clean Ru(0001) surface versus an a-SiO2 surface with 4.1 OH groups per nm², initial uptake of tricarbonyl(trimethylenemethane)ruthenium after the inhibitor pentanenitrile (100 Pa; a full layer wherever it stays), precursor partial pressure 10 Pa by transition-state theory on r2SCAN+rVV10 (no better than guessing on published processes) (remark: this method missed its lab check on sticking probabilities; first steps on ideal surfaces, not a film's selectivity; one patch of a glass that a learned potential made; the limits are for a further step that takes 1 s or no time; the reference surface relaxed to a lower form; the slab has a lower form; this approach missed its lab check on selectivity; uptake on Ru(0001) is rough) -> lower estimate of log10 of the relative uptake rate, Ru(0001) vs. SiO2, at T = 250 °C -0.8, lower estimate of log10 of the relative uptake rate, Ru(0001) vs. SiO2, at T = 350 °C -0.8, upper estimate of log10 of the uptake rate on Ru(0001) relative to SiO2 at 250 °C 2.6, upper estimate of log10 of the uptake rate on Ru(0001) relative to SiO2 at 350 °C 4.4